* cubic intermetallic TiAuGa (F4̄3m), recoil-free γ-ray resonance absorption by gold-197: r²SCAN quadrupole splitting (Au) 0.00 mm/s